## interstitial H near the interface of SiO2 on 4H-SiC(1-100), 5.6 Å into the 4H-SiC from interface 2, bonded to 1 C at charge +1, bonded to 4 Si at charge -1
HSE06 results
remark: one site in one model; this method missed its lab check
one third of the trace of the 1H hyperfine tensor A, atom with the most spin, charge state 0: 1061.5 MHz